Simulation summary

With PBE, we obtain for wurtzite OZn (remark: doubtful) an average ε<sub>∞</sub> of 5.493 and a n<sub>∞</sub> (orientational average) of 2.344. As measured, OZn (P63mc) has an electronic permittivity of 3.75 (wurtzite) and a refractive index of 2.01 (approximate).
With PBEsol+D3, we obtain for tetragonal MgO<sub>2</sub>Sn [P4mm] (external pressure of 4 GPa) a computed E<sub>g</sub>^dir of 1.311 eV.